Computed values

When the reaction Ir(EtCp)(cod)* → Ir(cod)* + (EtCp)* on Ir(111) precovered with 0.6 (EtCp) per nm² (1.61 nm² cell, cod: 1,5-cyclooctadiene) is calculated with optB88-vdW//rev-vdW-DF2 (remark: the same calculation in rev-vdW-DF2 missed its lab check on clean surfaces' barriers; a lower path, on which other bonds change too, may exist; the saddle is mainly another motion than the bond's breaking; it binds differently on the clean surface; the clean surface's value is doubtful), the difference in gas-referenced transition-state energy between the covered and clean surfaces (covered − clean) is 0.25 eV.
When the cleavage of the Ge-Cl bond in Ge(OH)₃-Cl by aqueous F⁻ (extra explicit waters: 3, etchant: 1 M, mechanism: associative) is calculated with ωB97M-V/C-PCM//B3LYP-D4 (remark: this method missed its lab check), the Gibbs free energy of the reactant complex relative to the separated reactants at 25 °C is -1.7 kJ/mol, the Gibbs free energy of the first transition state (Ge-F bond formation) relative to the separated reactants at 25 °C is 7.6 kJ/mol, the ΔG of the adduct intermediate with respect to the separate reactants at 25 °C is -31.5 kJ/mol, the ΔG_TS2 relative to the free reactants (Ge-Cl breaking, T = 25 °C) is -30.3 kJ/mol and the ΔG of the product complex vs. separated reactants (25 °C) is -37.7 kJ/mol.
We ran r²SCAN-D4//ωB97X-D3(BJ) on the gas-phase dissociative electron attachment e⁻ + HfCl(OMe) → HfCl⁻ + OCH3 (remark: not checked against measurements; the spin-orbit correction may lower a closed shell slightly too much) and found that its thermodynamic threshold energy at 0 K is 4.68 eV.
We ran r²SCAN+rVV10 on a metal–insulator–metal stack (P42/nmc ZrO₂ (100) film, CoSi₂ (001) electrodes with Si termination, short-circuited) (8 cation planes thick, clamped to the polar phase's lattice, pseudocubic indices, fourfold axis in the plane along the polar phase's long axis, fluorite-type CoSi2 strained to fit the film, abrupt single-domain model, planes counted from an interface, mean of both sides) (remark: not checked against measurements; the film's middle turned polar) and found that its layer-resolved density of states at E_F for cation layer 1 is 0.10 per eV per cation, its layer-resolved density of states at E_F for cation layer 2 is 0.0069 per eV per cation, its layer-resolved density of states at E_F for cation layer 3 is 0.00024 per eV per cation and its layer-resolved density of states at E_F for cation layer 4 is 3.3e-05 per eV per cation.
We ran r2SCAN on an O atom (bonded to 4 In; 3.45 Å from the defect) at interstitial H (charge -1; as a hydroxyl; nearest metals In at 2.7 Å, In at 2.9 Å, In at 2.9 Å, In at 3.0 Å and In at 3.2 Å) in glassy In₂O₃ (remark: not checked against measurements; a learned potential made the glass; the structure isn't a minimum in HSE06; it may ionize in a larger cell; metals trap two of the electrons, and in HSE06 such forms are almost never as stable as charge +1; includes a lasting rearrangement of the glass; without the cell's charged background, about 0.2 eV higher per unit of positive charge; with the core hole its sign may differ) and found that its initial-state contribution to the O 1s binding energy shift from the average over O atoms in the defect-free film is -0.10 eV and its defect-induced initial-state shift in the O 1s binding energy of the same atom is -0.22 eV.
When S on Sb's site in zinc-blende InSb in F-43m (with the pure elements as reservoirs) is calculated with rev-vdW-DF2 with HSE06 band edges (remark: an unsure finite-size correction; not checked against measurements), the defect formation energy E^f for a mid-gap Fermi level is -0.76 eV and the favored charge state for the Fermi level at the gap center is 1 e.
We ran r²SCAN-D4//ωB97X-D3(BJ) on dissociative electron ionisation of isolated As(CF₃) (products: As⁺, CF₃, 2 e⁻) (remark: not checked against measurements; an atom's spin-orbit lowering may be too small) and found that its thermodynamic threshold energy at 0 K is 12.25 eV.
We ran r²SCAN+rVV10 on a cluster of 5 Au atoms on the bare TiC(100) surface (prior to any reaction with the substrate) (remark: this method missed its lab check) and found that its energy of the heaped or upright form less the flat-lying form is -0.49 eV.
We ran r2SCAN on an O vacancy with added N near the interface of amorphous HfO2 on amorphous InGaZn4O7 (6.7 Å into the amorphous InGaZn4O7 from interface 1) (remark: one site in one model; shallow levels aren't counted; includes a wider rearrangement of the stack) and found that its preferred charge state for a Fermi level at the valence band top of amorphous InGaZn₄O₇ is 3 e and its stable charge state with the Fermi level at the conduction band minimum of a-InGaZn₄O₇ is -1 e.
When the reaction C4H12NSi* + H2O → C4H13NOSi + H* at a full inhibitor layer of bis(dimethylamino)dimethylsilane (bound by SiMe2(NMe2)2 + H* → SiC4H12N* + C2H7N; 3.1 per nm²) on amorphous Ta₂O₅ surface bearing 4.7 OH groups per nm² (cell footprint 1.27 nm², gas pressure set to 10 Pa) is calculated with transition-state theory on rev-vdW-DF2//r²SCAN+rVV10 (remark: r2SCAN+rVV10 missed its lab check on layers' densities and losses; a higher saddle may lie on the way; one patch of a glass that a learned potential made; the slab has a lower form; with estimated vibrations), the decadic logarithm of the rate coefficient in s⁻¹ for reaction out of the adsorbed state at 250 °C is -2.8.
When an O dangling bond (backed by two Hf) near the interface of amorphous HfO2 on monolayer WSe2 (1.5 Å into the amorphous HfO2 from interface 1) is calculated with r²SCAN+rVV10 (remark: one site in one model; shallow levels aren't counted; a metastable neutral radical may be missing), the energetically favoured defect charge q throughout the energy gap of single-layer WSe₂ is -1 e.
We ran PBEsol ΔSCF on r²SCAN+rVV10 geometries on a Ru atom (in a molecule with no bond to the surface; bonded to 10 C) of intact adsorbed Ru(EtCp)2 on amorphous InGaZnO4 with 6.9 OH per nm² (coverage 0.86 per nm²) (remark: not checked against measurements; one small patch, and a learned potential made the glass; the surface is metastable, as it has a lower form; less sure for a transition metal in a compound) and found that its core-level Ru 3d5/2 binding-energy shift (relative to Ru bonded to 10 C in gaseous Ru(EtCp)2) is -0.38 eV.
When the gas-phase oxidative addition Pt(CH3)2(CO) + NH3 → PtH(CH3)2(NH2)(CO) is calculated with ωB97M-V//ωB97X-D3(BJ) (remark: this method missed its lab check on transition metals' reaction enthalpies; a species has a lower, rearranged form), the enthalpy change of the reaction at 298 K is 47.6 kJ/mol, the Gibbs free energy of reaction at 100 °C and 1 bar is 105.3 kJ/mol, the Gibbs free energy of reaction at 200 °C and 1 bar is 120.6 kJ/mol, the Gibbs free energy of reaction at 300 °C and 1 bar is 135.6 kJ/mol and the Gibbs free energy of reaction at 400 °C and 1 bar is 150.4 kJ/mol.
We ran r²SCAN+rVV10 on polar Pca2₁ Hf₀.₅Zr₀.₅O₂ containing B on 6.25% of cation sites together with compensating O-site vacancies on 1.56% of O sites (σ = 0, single SQS configuration, Hf₁₅Zr₁₅B₂O₆₃) and found that its average QTAIM atomic charge of B is 2.42 e, its average QTAIM atomic charge of Hf is 2.73 e, its average QTAIM atomic charge of Zr is 2.68 e and its average QTAIM atomic charge of O is -1.37 e.
When a B atom (bonded to 3 C, and to Si of the surface) of intact adsorbed BMe3 on bare Si(100) in the p(2×2) buckled-dimer reconstruction (adsorption density 0.85 nm⁻²) is calculated with HSE06 ΔSCF on r²SCAN+rVV10 geometries (remark: not checked against measurements; at best metastable, as a reacted form is lower), the core-level B 1s binding-energy shift (relative to B bonded to 3 C in gaseous BMe3) is -3.98 eV.
When Cd on free-standing 1L h-BN with an H-passivated single-ring hexavacancy, one H on each of its 6 edge atoms is calculated with r²SCAN+rVV10 (remark: this method missed its lab check), the adsorption energy at the most stable site, relative to the isolated atom (positive = bound) is 0.19 eV, the saddle-point energy for permeation relative to the free atom is 1.68 eV, the most favourable site energy per Cd atom relative to bulk Cd is 1.13 eV, the energy change on moving one Cd atom from the bulk to the transition state for crossing the sheet is 3.01 eV, the energy at the most stable site relative to an adatom on the pristine sheet is -0.02 eV and the energy difference between the penetration transition state and an adatom on the pristine sheet, positive if the transition state is higher is 1.85 eV.